Simulation summary

Calculations on a surface O atom (bonded to H, and to Si of the adsorbate; donating an H bond to O; 0.1 Å below the adsorbate-free surface's top heavy atom; one of 2 alike) beside reacted SiH2I2 (split into H3IO2Si (with H2O2 from the slab, with no bond to the surface), H (on Ge) and I (on Ge)) on Ge(100)-(2×1) with every dimer capped by one OH and one H, the OH groups aligned on one side of the row (coverage 0.78 per nm²) with PBEsol ΔSCF on r²SCAN+rVV10 geometries (remark: its lab check passed, but had no case like this; other products may be lower) yield an O 1s BE (vs. E$_{vac}$ of the adsorbate-free surface, one-point calibration to experiment) of 536.56 eV.